Relaxed structures from a DFT study of Ge on La's site next to Y on La's site in La2O3 (P-3m1)

They can include metastable forms and reference structures, such as a clean host or a free molecule. Learned potentials proposed many of the starting structures, and made any amorphous part.

A periodic cell (GeLa46O72Y, charge +1), relaxed in HSE06:
120
Lattice="0 13.5758 0 11.757 -6.7879 0 0 -6.7879 -12.2783" pbc="T T T"
O 0.025 -4.424 -11.457
O 3.894 -4.424 -11.457
O 0.214 2.116 -11.48
O 3.705 2.116 -11.48
O 5.854 -7.927 -11.367
O 9.901 -7.943 -11.432
O 7.827 -4.508 -11.355
O 5.775 -1.155 -11.432
O 9.821 -1.139 -11.367
O 1.959 -0.908 -11.351
O 7.848 2.28 -11.355
O 1.959 5.583 -11.374
La 7.882 -9.011 -10.759
La 5.839 -5.631 -10.764
La 7.794 -2.224 -10.759
La 9.836 1.157 -10.764
La 0.006 4.418 -10.783
La 3.913 4.418 -10.783
La 1.959 -5.689 -10.743
La 9.843 -5.649 -10.739
La 5.832 1.138 -10.739
La 0.015 -2.254 -10.611
La 3.904 -2.254 -10.611
Y 1.959 1.187 -10.455
O 9.9 -10.119 -9.274
O 7.933 -6.805 -9.263
O 9.915 -3.473 -9.267
O 5.776 -3.331 -9.274
O 7.743 -0.018 -9.262
O 5.76 3.315 -9.267
O 3.866 -6.709 -9.235
O 1.959 -3.313 -9.246
O 0.153 0.059 -9.204
O 3.766 0.059 -9.204
O 1.959 3.163 -9.242
O 0.052 6.867 -9.235
La 9.778 -7.939 -7.689
La 7.888 -4.558 -7.715
La 3.919 -4.536 -7.667
La 5.898 -1.151 -7.688
La 9.822 -1.143 -7.73
La 7.788 2.23 -7.715
La 5.854 5.644 -7.73
La 1.959 5.71 -7.671
La -0.001 9.04 -7.667
La 1.959 -1.118 -7.613
La 0.013 2.263 -7.644
La 3.906 2.263 -7.644
O 5.912 -5.655 -7.112
O 7.849 -2.291 -7.115
O 9.764 1.133 -7.112
O 7.827 4.497 -7.115
O 0.035 4.555 -7.054
O 3.884 4.555 -7.054
O 11.741 -9.049 -7.025
O 9.811 -5.692 -7.036
O 3.934 -2.261 -7.025
O 1.959 1.122 -6.953
O 5.865 1.095 -7.036
O 1.959 7.921 -6.998
O 9.771 -7.94 -5.251
O 3.906 -4.531 -5.252
O 7.923 -4.503 -5.266
O 5.904 -1.152 -5.251
O 9.78 -1.173 -5.347
O 7.753 2.285 -5.266
O 5.895 5.615 -5.347
O 0.013 9.044 -5.252
O 11.713 -4.5 -5.233
O 1.959 -1.22 -5.17
O 3.963 2.288 -5.233
O 1.959 5.67 -5.17
La 11.724 -9.083 -4.58
La 5.916 -5.671 -4.621
La 9.821 -5.684 -4.587
La 3.952 -2.295 -4.58
La 7.86 -2.266 -4.614
La 1.959 1.123 -4.558
La 5.854 1.104 -4.587
La 9.76 1.117 -4.621
La 7.816 4.522 -4.614
La 11.744 -2.234 -4.548
La 3.931 4.554 -4.548
La 1.959 7.909 -4.514
O 11.337 0.102 -3.186
O 4.339 6.89 -3.187
O 5.904 -3.416 -3.069
O 7.872 -0.013 -3.057
O 1.959 3.02 -3.119
O 9.772 3.372 -3.07
O 7.804 6.775 -3.057
O 11.731 -6.792 -3.044
O 9.916 -3.278 -2.971
O 3.944 -0.005 -3.044
O 5.76 3.51 -2.971
O 1.959 10.031 -2.978
La 9.84 -1.078 -1.6
La 0.079 2.284 -1.592
La 3.84 2.284 -1.592
La 5.836 5.71 -1.6
La 0.001 8.937 -1.603
La 3.918 8.937 -1.603
La 7.849 -4.5 -1.526
La 1.959 -1.198 -1.546
La 5.875 -1.133 -1.544
La 7.827 2.288 -1.526
La 9.801 5.655 -1.544
O 1.959 7.336 -1.45
O 0.456 4.77 -1.019
O 3.463 4.77 -1.019
O 9.823 -5.64 -0.9
O 3.933 -2.342 -0.909
O 7.857 -2.233 -0.879
O 1.959 1.049 -0.857
O 5.852 1.148 -0.9
O 11.742 4.446 -0.909
O 7.818 4.555 -0.879
Ge 1.959 5.69 -0.857
O 9.773 1.174 -0.83
O 5.902 7.962 -0.83

A periodic cell (GeLa46O72Y, charge +1), relaxed in DD-r2SCAN (22.5% exact exchange):
120
Lattice="0 13.59 0 11.7693 -6.795 0 0 -6.795 -12.2225" pbc="T T T"
O 9.912 -7.953 -11.36
O 0.023 -4.423 -11.387
O 3.9 -4.423 -11.387
O 5.78 -1.158 -11.36
O 0.215 2.12 -11.41
O 3.708 2.12 -11.41
O 5.861 -7.935 -11.302
O 7.84 -4.515 -11.289
O 9.831 -1.14 -11.302
O 1.961 -0.907 -11.289
O 7.852 2.28 -11.289
O 1.961 5.598 -11.31
La 7.885 -9.026 -10.688
La 1.961 -5.689 -10.678
La 9.856 -5.655 -10.67
La 5.85 -5.639 -10.693
La 7.807 -2.231 -10.688
La 5.836 1.14 -10.67
La 9.842 1.156 -10.693
La 0.009 4.433 -10.713
La 3.914 4.432 -10.713
La 0.016 -2.251 -10.546
La 3.907 -2.251 -10.546
Y 1.961 1.189 -10.399
O 9.895 -10.137 -9.213
O 7.929 -6.81 -9.209
O 3.876 -6.73 -9.189
O 9.912 -3.467 -9.211
O 1.961 -3.323 -9.188
O 5.797 -3.342 -9.213
O 7.763 -0.015 -9.209
O 0.151 0.059 -9.153
O 3.772 0.059 -9.152
O 1.961 3.179 -9.188
O 5.78 3.328 -9.211
O 0.047 6.86 -9.189
La 7.889 -4.557 -7.676
La 9.832 -1.146 -7.688
La 7.803 2.238 -7.676
La 5.86 5.649 -7.688
La 9.788 -7.944 -7.642
La 3.92 -4.54 -7.623
La 1.961 -1.117 -7.567
La 5.904 -1.149 -7.642
La 0.011 2.267 -7.598
La 3.912 2.267 -7.598
La 1.961 5.708 -7.635
La 0.003 9.05 -7.623
O 5.913 -5.661 -7.07
O 7.855 -2.289 -7.069
O 9.779 1.134 -7.07
O 7.837 4.506 -7.069
O 11.754 -9.057 -6.987
O 9.818 -5.695 -6.997
O 3.939 -2.262 -6.986
O 5.874 1.1 -6.997
O 0.034 4.556 -7.012
O 3.889 4.556 -7.012
O 1.961 7.925 -6.964
O 1.961 1.125 -6.913
O 9.792 -1.174 -5.303
O 5.9 5.621 -5.303
O 9.783 -7.946 -5.204
O 3.906 -4.534 -5.212
O 7.926 -4.506 -5.226
O 11.724 -4.507 -5.19
O 5.909 -1.151 -5.204
O 3.968 2.288 -5.19
O 7.766 2.289 -5.226
O 0.017 9.056 -5.212
O 1.961 -1.218 -5.13
O 1.961 5.675 -5.145
La 5.919 -5.677 -4.588
La 7.871 -2.267 -4.573
La 9.773 1.118 -4.588
La 7.821 4.528 -4.573
La 11.738 -9.093 -4.537
La 9.828 -5.684 -4.545
La 3.954 -2.298 -4.537
La 11.768 -2.234 -4.504
La 1.961 1.126 -4.519
La 5.864 1.111 -4.545
La 3.924 4.561 -4.504
La 1.961 7.905 -4.467
O 11.374 0.098 -3.167
O 4.318 6.893 -3.167
O 1.961 3.057 -3.11
O 11.752 -6.795 -3.013
O 5.904 -3.424 -3.038
O 3.94 0 -3.013
O 7.885 -0.008 -3.027
O 9.788 3.371 -3.038
O 7.807 6.787 -3.027
O 1.961 10.053 -2.952
O 9.918 -3.292 -2.944
O 5.774 3.503 -2.944
La 9.852 -1.08 -1.579
La 0.074 2.291 -1.575
La 3.849 2.291 -1.574
La 5.84 5.715 -1.579
La 0.004 8.95 -1.586
La 3.919 8.95 -1.586
La 7.855 -4.507 -1.515
La 1.961 -1.192 -1.536
La 5.882 -1.134 -1.529
La 7.837 2.288 -1.515
La 9.811 5.661 -1.529
O 1.961 7.339 -1.426
O 0.465 4.784 -1.005
O 3.458 4.784 -1.005
O 9.835 -5.646 -0.888
O 3.937 -2.342 -0.896
O 7.868 -2.235 -0.868
O 5.857 1.149 -0.888
O 11.755 4.453 -0.896
O 7.824 4.56 -0.868
O 1.961 1.063 -0.847
O 9.789 1.171 -0.816
Ge 1.961 5.699 -0.842
O 5.904 7.966 -0.816

A periodic cell (GeLa46O72Y, charge +1), relaxed in r2SCAN:
120
Lattice="0 13.632 0 11.8057 -6.816 0 0 -6.816 -12.2535" pbc="T T T"
O 9.943 -7.976 -11.387
O 0.023 -4.439 -11.416
O 3.912 -4.439 -11.416
O 5.798 -1.16 -11.387
O 0.215 2.128 -11.442
O 3.72 2.128 -11.442
O 5.879 -7.959 -11.328
O 7.865 -4.528 -11.316
O 9.861 -1.143 -11.328
O 1.967 -0.908 -11.32
O 7.876 2.288 -11.316
O 1.967 5.614 -11.339
La 7.91 -9.052 -10.712
La 1.968 -5.707 -10.703
La 5.869 -5.655 -10.717
La 9.887 -5.672 -10.696
La 7.831 -2.236 -10.712
La 5.854 1.144 -10.696
La 9.872 1.161 -10.717
La 0.008 4.446 -10.738
La 3.927 4.446 -10.738
La 0.017 -2.259 -10.573
La 3.918 -2.259 -10.573
Y 1.967 1.194 -10.428
O 9.927 -10.17 -9.238
O 3.886 -6.75 -9.211
O 7.956 -6.829 -9.232
O 9.947 -3.479 -9.235
O 5.814 -3.354 -9.238
O 1.968 -3.332 -9.215
O 7.785 -0.013 -9.232
O 0.154 0.061 -9.173
O 3.781 0.06 -9.173
O 1.967 3.187 -9.21
O 5.794 3.337 -9.235
O 0.049 6.882 -9.211
La 9.819 -7.969 -7.664
La 7.914 -4.573 -7.698
La 5.921 -1.153 -7.664
La 9.863 -1.15 -7.709
La 7.827 2.243 -7.698
La 1.967 5.727 -7.655
La 5.877 5.666 -7.709
La 3.932 -4.554 -7.644
La 1.968 -1.119 -7.589
La 0.011 2.274 -7.618
La 3.924 2.274 -7.618
La 0.003 9.078 -7.644
O 5.932 -5.679 -7.089
O 7.879 -2.297 -7.089
O 9.809 1.137 -7.089
O 7.862 4.519 -7.089
O 11.79 -9.086 -7.003
O 9.849 -5.714 -7.014
O 3.95 -2.27 -7.003
O 5.892 1.102 -7.014
O 0.035 4.571 -7.028
O 3.9 4.571 -7.028
O 1.967 7.95 -6.98
O 1.967 1.129 -6.927
O 9.821 -1.179 -5.318
O 5.919 5.637 -5.318
O 9.813 -7.971 -5.217
O 3.917 -4.549 -5.223
O 7.95 -4.521 -5.241
O 11.759 -4.52 -5.201
O 5.927 -1.155 -5.217
O 3.982 2.296 -5.201
O 7.79 2.295 -5.241
O 1.967 5.694 -5.154
O 0.017 9.083 -5.223
O 1.967 -1.221 -5.142
La 5.938 -5.695 -4.598
La 9.858 -5.702 -4.554
La 7.895 -2.275 -4.583
La 5.883 1.114 -4.554
La 9.802 1.121 -4.598
La 7.846 4.541 -4.583
La 11.775 -9.121 -4.547
La 3.966 -2.305 -4.547
La 11.803 -2.241 -4.511
La 1.967 1.13 -4.527
La 3.937 4.575 -4.511
La 1.967 7.93 -4.475
O 11.404 0.094 -3.177
O 4.337 6.91 -3.177
O 1.967 3.066 -3.118
O 11.787 -6.816 -3.02
O 5.923 -3.435 -3.044
O 9.943 -3.302 -2.951
O 3.954 0 -3.02
O 7.91 -0.009 -3.035
O 9.817 3.381 -3.044
O 5.798 3.514 -2.951
O 7.831 6.807 -3.035
O 1.968 10.088 -2.958
La 9.881 -1.084 -1.584
La 0.073 2.296 -1.58
La 3.862 2.296 -1.58
La 5.86 5.732 -1.584
La 0.001 8.981 -1.592
La 3.934 8.981 -1.592
La 7.88 -4.519 -1.52
La 1.968 -1.197 -1.542
La 5.9 -1.137 -1.533
La 7.861 2.297 -1.52
La 9.84 5.679 -1.533
O 1.967 7.368 -1.445
O 0.458 4.793 -1.016
O 3.477 4.793 -1.016
O 9.864 -5.663 -0.889
O 3.95 -2.348 -0.898
O 7.891 -2.241 -0.867
O 1.967 1.066 -0.85
O 5.876 1.153 -0.889
O 11.791 4.468 -0.898
O 7.849 4.575 -0.867
Ge 1.967 5.716 -0.856
O 9.819 1.175 -0.819
O 5.922 7.991 -0.819
